DFT results

Measurements on ScN (Fm-3m) find a Debye temperature of 721 K. When zinc-blende scandium mononitride is calculated with PBEsol, the v_L (polycrystal) is 7.775 km/s, the polycrystalline transverse sound velocity is 3.577 km/s and the Debye temperature (elastic) is 495.0 K. We ran PBEsol on Mo3MnSn2C2 in P3m1 and found that its near-Fermi-level density of states (DOS, window half-width ≈ 0.4 eV) is 0.692 states/eV per atom, its degree of spin polarisation around E_F is -14.72 % and its largest atomic spin magnetic moment is 1.173 μ_B. When LaYMgAl in P4mm is calculated with r²SCAN, the formation energy per atom is -0.29 eV per atom. We ran PBEsol on HfInN2 in P4/mmm (1:1 superlattice) and found that its formation energy per atom is -0.66 eV per atom.